Computed values

Within GGA-PBE, a S(Cl) center (site 2 of 3) in Na4AgCl5 [Immm, #71] (1 out of 15) is found to have a substitutional energy of 2.33 eV.
Within GGA-PBEsol, an Al(Si) center in HfPdSi [Pnma, #62] (1 out of 8) (remark: doubtful: it includes the strain energy of another functional's geometry) is found to have a substitutional energy of 1.21 eV.
A Si(Ge) center in BaHgGeSe4 [Ama2, #40] (1 out of 4) was studied in r²SCAN (remark: doubtful: it includes the strain energy of another functional's geometry), where its substitutional energy equals -0.64 eV.
Within GGA-PBEsol, a B(C) center in ordered Hf0.5Zr0.5C [R-3m, #166] (1 out of 14) is found to have a substitutional energy of 1.10 eV.
An In(Se) center in MgSe2O5 [Pbcn, #60] (1 out of 8) was studied in r²SCAN (remark: doubtful: it includes the strain energy of another functional's geometry), where its substitutional energy equals 0.19 eV.
A Sb(Mn) center in MnSe [R-3m, #166] (1 out of 14) was studied in GGA-PBEsol (remark: doubtful: it includes the strain energy of another functional's geometry), where its substitutional energy equals 1.55 eV.
Sn substituting for Ga (site 2 of 2) in In2GaSe3 [P1] (1 in 6) was studied in r2SCAN+D3(BJ), where its substitutional energy equals 1.58 eV.
A Ta(Sc) center (site 2 of 2) in Sc6CdIn [P-6m2, #187] (1 out of 18) was studied in r²SCAN, where its substitutional energy equals 0.95 eV.
A Cl(I) center in α-TiNI [Pmmn, #59] (1 out of 8) was studied in PBE+D3(BJ), where its substitutional energy equals -0.82 eV.
Cu substituting for Cr in Mo3CrN4 [P-6m2] (1 in 4) was studied in GGA-PBEsol, where its substitutional energy equals 2.77 eV.
A Zn(Cd) center in CdPbSSe [R3m, #160] (1 out of 7) was studied in SevenNet-0 (machine-learned potential), where its substitutional energy equals 0.18 eV.
Within GGA-PBEsol, Bi substituting for Sn in SnSSe [I41md] (1 in 8) is found to have a substitutional energy of 0.93 eV.
Within vdW-DF-cx, a P(S) center (next to 3 Sn) in Sn2PtS4Se2 [P-3m1, #164] (1 out of 16) (remark: doubtful: it includes the strain energy of another functional's geometry) is found to have a substitutional energy of 1.61 eV.
An Au(Zn) center in ordered Mg0.8Zn0.2O [R-3m, #166] (1 out of 4) was studied in GGA-PBEsol, where its substitutional energy equals 4.78 eV.
Within PET-OMat-S (machine-learned potential), a S(Se) center (4-fold site) in Ti3Se4 [P63/m, #176] (1 out of 16) is found to have a substitutional energy of -0.35 eV.
A Mo(V) center in V2N3 [P-3m1, #164] (1 out of 14) was studied in GGA-PBE (remark: doubtful: it includes the strain energy of another functional's geometry), where its substitutional energy equals 1.16 eV.
Within GGA-PBE, an Au(Cd) center in a sheet of CdBr2 (1 out of 12) is found to have a substitutional energy of 2.63 eV.
Within WC, a S(C) center in rock-salt VC [Fm-3m, #225] (1 out of 16) (remark: doubtful: it includes the strain energy of another functional's geometry) is found to have a substitutional energy of 0.24 eV.
An Au(Cd) center in chalcopyrite CdSnSb2 (+0.75% biaxial strain in the (001) plane, 1/8 doping) was studied in PET-MAD-S 1.6+D3(BJ) (machine-learned potential), where its substitutional energy equals 0.62 eV.
A Sb(P) center in antifluorite Ir2P (1 out of 8) was studied in r²SCAN, where its substitutional energy equals 2.37 eV.
Within GGA-PBEsol, a Cd(In) center in PdIn [R-3m, #166] (1 out of 16) is found to have a substitutional energy of 0.07 eV.
Sn substituting for Ga in Ga2S2Te [I41md] (1 in 12) was studied in SevenNet-l3i5 (machine-learned potential), where its substitutional energy equals 0.89 eV.
Within GGA-PBEsol, an O(N) center in zinc-blende HfN (1 out of 16) is found to have a substitutional energy of -1.31 eV.
Within GGA-PBEsol, In substituting for Ge in SnGeSi2O8 [Cmmm] (1 in 4) is found to have a substitutional energy of 2.69 eV.